a single gallium adatom on the silicon (100)-(2×1) surface with one chlorine atom bonded to every dimer atom was studied in r²SCAN+rVV10 (remark: may depend on the cell and k-mesh), where its shortest distance to an Cl atom at the most stable adsorption site equals 2.90 angstrom, its Δz from the clean surface's topmost atom, at the most stable binding site equals -0.88 angstrom, its Bader charge at the most stable site equals 0.70 e and its size of the adatom's Hirshfeld spin moment at its lowest-energy binding site equals 0.00 μ_B.